DFT results

Crystal	Symmetry	Case	expt.	Theory	Remark	Result
LaCu4Al8	#139	-	-	PET-MAD-S 1.6 (machine-learned potential)	-	energy of formation -0.33 eV per atom
CrWO2	#174	-	-	DFT (PBE)	-	density of states within about 0.4 eV of the Fermi level 0.680 states/eV per atom; spin polarisation near the Fermi level 42.96 %; largest spin moment on one atom 3.305 μB
GeSi3O8	#5	biaxially strained by +2% in the (001) plane	-	r2SCAN meta-GGA	-	mean electron mass 0.59 electron masses
Al2ZrO5	Cmcm	+3.38% shear strain between [100] and [001]	-	DFT (PBEsol)	-	hole mass (harmonic mean over directions) 1.123 m_e; energy relative to the unstrained cell 4.123 meV/atom; shear stress 3.498 GPa
GeBi2Te4	#166	at 3 GPa	GeBi2Te4 (R-3m) at ambient pressure: band gap = 0.18 eV	DFT (PBE)	-	calculated band gap 0.37 eV
HfNb3O8	#166	-	-	DFT (PBEsol)	-	density 7.941 g/cm³; mean distance to the nearest neighbour 2.117 Å; lattice constant a 3.584 Å; lattice constant c 32.99 Å; mean distance from the Nb site to its 8 nearest neighbours 2.144 Å
Li4Cl3Br	C2/m	+1.2% biaxial strain in the (010) plane	-	DFT (PBE)	doubtful	hole mass (harmonic mean over directions) 1.087 m_e
K2MnPI	#46	biaxially strained by +2% in the (100) plane	-	DFT (PBE)	not the ground state; doubtful: the gap is so narrow that the bands may be inverted	mean electron mass 1.05 electron masses